DFT results

[PBE] Pd3Li (Pm-3m, No. 221), using the Pd3Sn cell parameters: lowest optical phonon at the zone centre (negative if imaginary) = 108.2 cm⁻¹